Computed values

a Nb6LuCl18(10-11) slab (space group R-3, No. 148) (top layer Cl, then Lu, from the bulk band edges) was studied in hybrid DFT (HSE06), where its E_vac − E_VBM equals 5.9 eV.
a tetragonal CoMg2H5(201) slab (top layer 2 H (out of CoH4), then half a layer of Mg, CoH2 (out of CoH4) and Mg2H2, from the bulk band edges) was studied in DFT (r2SCAN), where its E_vac − E_VBM equals 3.6 eV.
a MgSi23(100) slab (space group Pm-3n, No. 223) (top layer Mg (out of MgSi6), then 2 Si and, on the other side, top layer 6 Si (out of MgSi6), then 2 Si) was studied in DFT (r2SCAN), where its mean E_surf equals 1.16 J/m² and its isotropic part of the mean tensile surface stress equals -0.6 N/m.
Within hybrid DFT (HSE06), the (101) surface of SrAgSF (space group P4/nmm) (ending in Sr over AgF, from the bulk band edges) is found to have an E_vac − E_VBM of 3.9 eV.